GaTi2VO8 (001) surface (space group Cmce), against: water; band alignment in G0W0 (on r2SCAN's bands); G₀W₀ ionisation potential (IP): 8.32 eV; G0W0 electron affinity: 5.80 eV; CBM energy above the H⁺/H₂ redox level at pH 7 (G₀W₀): -1.77 eV; E(O2/H2O) − E_VBM (G0W0, pH 7): 3.07 eV; limiting overpotential available for photocatalytic splitting of neutral water from G_0W_0 band edges: -1.77 eV
BaCaZn (space group P4/nmm); r²SCAN; shear elastic modulus: 11 GPa; elastic modulus: 27 GPa
Ba6CaNi2W3O18 (space group P-3m1); r2SCAN+U; crystal density: 7.33 g/cm³; decomposition energy (negative if stable): 6 meV atom⁻¹
Cs3Na2Ti8O18 (space group Pm); r²SCAN; crystal density: 3.89 g/cm³; cohesive energy (E_coh): 5.99 eV/atom; N(E_F): 0.114 per eV per atom
Cd14GeTe16 (space group Pmm2); r2SCAN+rVV10; static dielectric constant: 12
Li3InSiSe5 (space group Pna2_1); HSE06; calculated E_g: 3.1 eV
W(AsO3)(AsO4) (space group P213); r2SCAN+U; V/N: 14 Å^3/atom
LiFeSnO4 (space group Pnma); r2SCAN+U; net spin moment: 0.0 μB/atom
Fe8Al2Si (space group C2/m), H interstitial; r²SCAN; E_b of one added H atom: -0.29 eV; ΔV on adding one H atom: 2.1 Å³; ΔM_tot of the cell on adding one H atom: -0.26 μB; net moment loss −ΔM on addition of one H atom: 0.26 μB
Sc2SnO (11-21) surface (space group P3_121); r²SCAN; surface energy per unit area: 1.1 J/m²
L12 Ni3Ge (111) surface (space group Pm-3m); r²SCAN; molecular H2S adsorption energy (DFT, r2SCAN): -1.00 eV
Al2Ge5O13 (space group P-1); r2SCAN+rVV10; shear elastic modulus: 144 GPa; elastic modulus: 363 GPa